PtNiSi (P3m1); GGA-PBEsol; ρλ figure of merit for basal-plane transport: 11.33 10⁻¹⁶ Ω m²; ρλ along the c-axis: 10.74 10⁻¹⁶ Ω m²; Poisson's ratio (Hill): 0.355; polycrystalline longitudinal sound velocity: 4.763 km s⁻¹; isotropic aggregate VS: 2.260 km s⁻¹; θD from the mean sound velocity: 320.4 K
LaAg2Ca (Fm-3m); PET-OMAD-S (machine-learned potential); bulk modulus: 48 GPa